compound & symmetry & theory & theoretical VBM–CBM gap [eV] \\
\hline
Cr2C & I4/mcm & r2SCAN+rVV10 & 0.0 \\